Simulation summary

[DFT-r2SCAN] monoclinic Sc4BiTe2Se (P2/m, No. 10), neutral Bi-on-Sc antisite defect (next to 2 Bi, 1 Se and 3 Te), 32-atom host supercell: mean density of states in a window of roughly ±0.4 eV centred on E_F = 0.531 states/eV per atom
[DFT-PBEsol] orthorhombic Ru2Si (Pnma, No. 62), Fe incorporated on the Si sublattice, substitution level 1/8: mean density of states in a window of roughly ±0.4 eV centred on E_F = 0.785 states/eV per atom
[DFT-PBEsol] orthorhombic Lu5Si3O (Fmmm, No. 69), neutral Lu vacancy (17-fold site), 36-atom host supercell: mean density of states in a window of roughly ±0.4 eV centred on E_F = 0.528 states/eV per atom
[DFT-PBEsol] tetragonal Fe2ZnAl (P4/mmm, No. 123): mean density of states in a window of roughly ±0.4 eV centred on E_F = 0.741 states/eV per atom, spin polarization near the Fermi level = -56.12 %, maximum site-projected spin moment = 2.081 μB
[DFT-r2SCAN] Ti4Fe3Pd (P4/mmm), Ru substituting for Fe (site 1 of 3), 1 in 12 (remark: doubtful): mean density of states in a window of roughly ±0.4 eV centred on E_F = 0.726 states/eV per atom, spin polarization near the Fermi level = -3.17 %, total magnetic moment per cell = 5.14 μB, maximum site-projected spin moment = 2.013 μB
[GAM] Ti4GaN2 (Cmcm), Cd substituting for Ga, 1 in 6: mean density of states in a window of roughly ±0.4 eV centred on E_F = 0.485 states/eV per atom
[r²SCAN-L] tetragonal Sr2MgIr4Sb3 (P-4m2, No. 115), Sn incorporated on the Sb sublattice (5-fold site), substitution level 1/12: mean density of states in a window of roughly ±0.4 eV centred on E_F = 0.511 states/eV per atom
[OFR2] rhombohedral LaY2ScIn4 (R-3m, No. 166), neutral Sc vacancy, 32-atom host supercell: mean density of states in a window of roughly ±0.4 eV centred on E_F = 0.685 states/eV per atom
[DFT-PBEsol] Hf4Mn3Ir (Pmmm): mean density of states in a window of roughly ±0.4 eV centred on E_F = 0.959 states/eV per atom, spin polarization near the Fermi level = -34.35 %, G_VRH = 77.74 GPa, modulus of elasticity (Hill average) = 204.8 GPa, maximum site-projected spin moment = 0.536 μB, VRH Poisson's ratio = 0.318
[MS1] Sr3Mg2 (P4/mbm), La substituting for Sr (14-fold site), 1 in 24: mean density of states in a window of roughly ±0.4 eV centred on E_F = 1.051 states/eV per atom
[DFT-PBEsol] In3B2P2As3 (Cm) (remark: doubtful: it relaxed to a cell whose proportions differ from the given one's by over 8%): mean density of states in a window of roughly ±0.4 eV centred on E_F = 0.099 states/eV per atom
[DFT-r2SCAN] tetragonal La2Cu3Ga4Ge (P-4m2, No. 115), neutral Ge-on-Cu antisite defect (4-fold site), 40-atom host supercell: mean density of states in a window of roughly ±0.4 eV centred on E_F = 0.351 states/eV per atom
[DFT-PBEsol] VCr5 (Cmmm): mean density of states in a window of roughly ±0.4 eV centred on E_F = 0.622 states/eV per atom
[HSE06+D3(BJ)] trigonal Hf4TaSe10 (P-3m1, No. 164), As incorporated on the Se sublattice (site 1 of 5), substitution level 1/40: mean density of states in a window of roughly ±0.4 eV centred on E_F = 0.168 states/eV per atom
[DFT-r2SCAN] Hf5C4N (C2/m), neutral Hf vacancy (next to 4 C and 2 N), 30-atom cell: mean density of states in a window of roughly ±0.4 eV centred on E_F = 0.209 states/eV per atom
[mBEEF] tetragonal WGe2 (I4/mmm, No. 139): mean density of states in a window of roughly ±0.4 eV centred on E_F = 0.251 states/eV per atom
[vdW-DF2] trigonal VNbCSn (P-3m1, No. 164), Mo incorporated on the vanadium sublattice, substitution level 1/8: mean density of states in a window of roughly ±0.4 eV centred on E_F = 0.655 states/eV per atom
[DFT-HSE06] Zr4N3 (P-1): mean density of states in a window of roughly ±0.4 eV centred on E_F = 0.314 states/eV per atom
[DFT-HSE06] monoclinic Al3NAsSb (Cm, No. 8): mean density of states in a window of roughly ±0.4 eV centred on E_F = 0.138 states/eV per atom
[DFT-PBEsol] spinel HgCr2O4, In incorporated on the Hg sublattice, substitution level 1/4 (remark: doubtful: the moment doesn't fit the electron count, so bands are partly filled on this k-mesh): mean density of states in a window of roughly ±0.4 eV centred on E_F = 0.191 states/eV per atom, spin polarization near the Fermi level = 23.16 %, total magnetic moment per cell = 23.94 μB, maximum site-projected spin moment = 2.854 μB
[DFT-PBEsol] monoclinic VMo4Ge3 (C2/c, No. 15), neutral Mo vacancy, 32-atom host supercell: mean density of states in a window of roughly ±0.4 eV centred on E_F = 0.657 states/eV per atom
[optB88-vdW] rhombohedral Mg3Rh3Ge (R-3m, No. 166), Zn incorporated on the Mg sublattice, substitution level 1/12: mean density of states in a window of roughly ±0.4 eV centred on E_F = 0.230 states/eV per atom
[r²SCAN+SOC] orthorhombic Sr3Pd (Cmcm, No. 63), Ba incorporated on the Sr sublattice (14-fold site), substitution level 1/18: mean density of states in a window of roughly ±0.4 eV centred on E_F = 0.696 states/eV per atom
[DFT-r2SCAN] rhombohedral PtPd2Ge4 (R-3m, No. 166): mean density of states in a window of roughly ±0.4 eV centred on E_F = 0.337 states/eV per atom